formula; theory; distance to the nearest Pt atom (at the easiest hop's saddle) [Å]; height above the clean surface's outermost atom (at the easiest hop's saddle) [Å]; Bader charge (at the easiest hop's saddle) [e]; magnitude of its Hirshfeld spin moment (at the easiest hop's saddle) [μB]
Al adatom on Pt(100); r²SCAN+rVV10; 2.32; 1.85; 1.42; 0.00